Compound, Case, Theory, Remark, Result
RuF5(a) → RuF4(a) + F(a) on the Ru(0001) surface with a preadsorbed zinc density of 15.7 atoms/nm², lateral cell area: 1.02 nm², rev-vdW-DF2, this method missed its lab check on clean surfaces' barriers, "E_TS relative to the gas-phase reactant -2.68 eV; transition-state energy relative to that on the clean surface, both referenced to the gas phase 1.46 eV"
the reaction HCHO* → HCO* + H* on Mo(110) precovered with 2.7 CH2CHCH2 per nm², 1.12 nm² cell, rev-vdW-DF2, this method missed its lab check on clean surfaces' barriers; any barrier to entering the layer is left out, E_TS relative to the gas-phase reactant -1.74 eV